{"compound": "pyrite-type SiN2", "system": "As-on-Si substitution (As_Si), 1 of 8 replaced", "method": "LDA", "remark": "doubtful: it includes the strain energy of another functional's geometry", "energy of substitution [eV]": 5.79}
{"compound": "Sn3TaS4Se4", "space_group": "P2/m", "system": "Br-on-Se substitution (Br_Se) (next to 3 Sn), 1 of 8 replaced", "method": "optB88-vdW", "remark": "doubtful: it includes the strain energy of another functional's geometry", "energy of substitution [eV]": -0.80}
{"compound": "B4PAsSb2", "space_group": "Pmm2", "system": "S-on-As substitution (S_As), 1 of 8 replaced", "method": "PBEsol", "remark": "doubtful", "energy of substitution [eV]": 0.83}
{"compound": "In2La6C", "space_group": "Fm-3m", "system": "Zn-on-In substitution (Zn_In), 1 of 8 replaced", "method": "r²SCAN+rVV10", "energy of substitution [eV]": 1.48}
{"compound": "B1 InP", "system": "Au-on-In substitution (Au_In), 1 of 27 replaced", "method": "r²SCAN+SOC", "energy of substitution [eV]": 0.76}
{"compound": "Zr3SSe3Te2", "space_group": "P3m1", "system": "P-on-Te substitution (P_Te) (site 1 of 2), 1 of 8 replaced", "method": "LDA", "remark": "doubtful: it includes the strain energy of another functional's geometry", "energy of substitution [eV]": 0.94}
{"compound": "RuTaSr2O6", "space_group": "Fm-3m", "system": "Bi-on-Ta substitution (Bi_Ta), 1 of 4 replaced", "method": "PBEsol", "remark": "doubtful: the cell isn't fully relaxed", "energy of substitution [eV]": 8.86}
{"compound": "La3Te2S", "space_group": "P-3m1", "system": "Br substituting for Te, 1 in 8", "method": "r2SCAN", "energy of substitution [eV]": 0.46}
{"compound": "Al3InP4", "space_group": "P-4m2", "system": "Sn-on-In substitution (Sn_In), 1 of 4 replaced", "method": "r2SCAN", "energy of substitution [eV]": 1.63}
{"compound": "CuAg5", "space_group": "P-3m1", "system": "Li-on-Cu substitution (Li_Cu), 1 of 4 replaced", "method": "PBEsol", "energy of substitution [eV]": -0.72}
{"compound": "Mo8V3", "space_group": "C2/m", "system": "Ti-on-vanadium substitution (Ti_V) (site 2 of 2), 1 of 9 replaced", "method": "SevenNet-0 (machine-learned potential)", "energy of substitution [eV]": -0.39}
{"compound": "In2BP3", "space_group": "I-4m2", "system": "Zn-on-In substitution (Zn_In), 1 of 10 replaced", "method": "r2SCAN", "remark": "doubtful", "energy of substitution [eV]": -0.01}
{"compound": "LiH2OCl", "space_group": "Pmma", "system": "N-on-O substitution (N_O), 1 of 8 replaced", "method": "SevenNet-l3i5 (machine-learned potential)", "energy of substitution [eV]": 4.20}
{"compound": "Cu2Ag7", "space_group": "P-3m1", "system": "Pb-on-Ag substitution (Pb_Ag) (site 2 of 4), 1 of 28 replaced", "method": "r2SCAN", "remark": "doubtful", "energy of substitution [eV]": 0.56}
{"compound": "delafossite AgInO2", "space_group": "R-3m", "system": "Sc substituting for In, 1 in 7", "method": "LDA", "remark": "doubtful: it includes the strain energy of another functional's geometry", "energy of substitution [eV]": -4.78}
{"compound": "ZnNi4O8", "space_group": "R-3m", "system": "Co-on-Ni substitution (Co_Ni) (site 1 of 2), 1 of 8 replaced", "method": "r2SCAN", "remark": "not the ground state", "energy of substitution [eV]": -0.18}
{"compound": "UReB3", "space_group": "P63/mmc", "system": "Sc substituting for U, 1 in 12", "method": "PET-OMat-S (machine-learned potential)", "energy of substitution [eV]": 0.47}
{"compound": "Pt2S3", "space_group": "C2/m", "system": "Se-on-S substitution (Se_S) (site 3 of 3), 1 of 18 replaced", "method": "rVV10", "energy of substitution [eV]": 0.23}
{"compound": "VBiMg2O6", "space_group": "Cmcm", "system": "Se-on-O substitution (Se_O) (4-fold site), 1 of 24 replaced", "method": "PBEsol", "energy of substitution [eV]": 3.97}
{"compound": "4H-Ag", "space_group": "P6_3/mmc", "system": "substitutional Sb (Sb_Ag) (site 1 of 2), 1 of 36 replaced", "method": "r²SCAN+SOC", "remark": "doubtful", "energy of substitution [eV]": 0.12}
{"compound": "Ga6P2AsSb3", "space_group": "P3m1", "system": "Ge-on-Sb substitution (Ge_Sb) (site 2 of 3), 1 of 9 replaced", "method": "r2SCAN", "remark": "doubtful", "energy of substitution [eV]": 0.25}
{"compound": "Al3GaAs4", "space_group": "Cm", "system": "B-on-Ga substitution (B_Ga) (site 1 of 2), 1 of 4 replaced", "method": "r2SCAN", "energy of substitution [eV]": 1.90}
{"compound": "RuTaB", "space_group": "Pmma", "system": "Nb-on-Ta substitution (Nb_Ta) (11-fold site), 1 of 12 replaced", "method": "PBEsol", "remark": "doubtful: the cells may differ in a second way, such as a distortion that only some of them made, so their differences needn't come from the stated change", "energy of substitution [eV]": 0.07}
{"compound": "Sn2Ge4Te7", "space_group": "R-3m", "system": "Si substituting for Ge (site 2 of 2), 1 in 16", "method": "rVV10", "energy of substitution [eV]": 0.61}